Q: What does DFT (PBE) give for Cd$_3$SeTe$_2$ (space group #164) (at p = 1 GPa) (remark: doubtful)?
A: The density of states within about 0.2 eV of the Fermi level is 0.335 states/eV per atom.

Task: estimate the DFT (PBEsol) result for a free-standing 2D crystal of ZrSeTe.
Answer: density of states within about 0.2 eV of the Fermi level 0.224 states/eV per atom

Task: estimate the LAK result for Ta$_2$Nb$_3$C$_2$N$_3$ (space group #38) ((001) plane strained biaxially by +2%, remaining dimensions unchanged).
Answer: density of states within about 0.2 eV of the Fermi level 0.511 states/eV per atom

Task: estimate the DFT (PBEsol) result for GeTe (space group #187).
Answer: density of states within about 0.2 eV of the Fermi level 0.404 states/eV per atom and mean Fermi velocity 8.393 10⁵ m/s

Task: estimate the DFT-LDA result for Cu6ZnBi (space group Pmm2) (+2% biaxial strain in the (010) plane).
Answer: density of states within about 0.2 eV of the Fermi level 0.278 states/eV per atom

Q: What does r2SCAN meta-GGA give for Co$_5$Pd$_3$ (space group #6)?
A: The density of states within about 0.2 eV of the Fermi level is 0.696 states/eV per atom, the spin polarisation near the Fermi level is -60.91 % and the largest spin moment on one atom is 2.020 μB.

Task: estimate the optB86b-vdW result for Hf$_7$Nb$_2$ (space group #187).
Answer: density of states within about 0.2 eV of the Fermi level 1.016 states/eV per atom

Task: estimate the WC result for Mg$_7$V (space group #225) (remark: not the ground state).
Answer: density of states within about 0.2 eV of the Fermi level 0.757 states/eV per atom, spin polarisation near the Fermi level 10.16 % and largest spin moment on one atom 2.642 μB

Task: estimate the r2SCAN meta-GGA result for rocksalt InAs (space group #225) (-0.8% biaxial strain parallel to (111)).
Answer: density of states within about 0.2 eV of the Fermi level 0.538 states/eV per atom, mean Fermi velocity 7.942 10⁵ m/s, energy relative to the unstrained cell 1.065 meV/atom and mean in-plane stress, positive in tension -1.006 GPa

Task: estimate the optB88-vdW result for TaW (space group #166).
Answer: density of states within about 0.2 eV of the Fermi level 1.139 states/eV per atom and mean Fermi velocity 4.943 10⁵ m/s

Task: estimate the DFT (PBE) result for Ce2CoO4 (space group I4/mmm).
Answer: density of states within about 0.2 eV of the Fermi level 1.143 states/eV per atom, spin polarisation near the Fermi level 79.50 % and largest spin moment on one atom 1.300 μB

Task: estimate the PBE+D2 result for antiperovskite Fe$_3$ZnC.
Answer: density of states within about 0.2 eV of the Fermi level 0.692 states/eV per atom, spin polarisation near the Fermi level -74.15 % and largest spin moment on one atom 1.344 μB

Q: What does DFT (PBE) give for half-Heusler ErNiSb (remark: doubtful)?
A: The density of states within about 0.2 eV of the Fermi level is 5.644 states/eV per atom and the spin polarisation near the Fermi level is -95.59 %.

Task: estimate the DFT (PBE) result for MgLu$_4$Pd$_2$Zn (space group #166) ((0001) plane strained biaxially by +2.4%, remaining dimensions unchanged).
Answer: density of states within about 0.2 eV of the Fermi level 0.569 states/eV per atom, energy relative to the unstrained cell 12.48 meV/atom and mean in-plane stress, positive in tension 3.669 GPa

Q: What does DFT (PBEsol) give for CuS (space group #131) (+2% biaxial strain parallel to (001))?
A: The density of states within about 0.2 eV of the Fermi level is 0.383 states/eV per atom, the mean Fermi velocity is 6.409 10⁵ m/s and the energy relative to the unstrained cell is 3.448 meV/atom.

Q: What does DFT (PBE) give for rock-salt VC (space group Fm-3m) (-1.6% biaxial strain in the (001) plane)?
A: The density of states within about 0.2 eV of the Fermi level is 0.553 states/eV per atom, the mean Fermi velocity is 4.723 10⁵ m/s, the energy relative to the unstrained cell is 10.71 meV/atom and the mean in-plane stress, positive in tension is -12.63 GPa.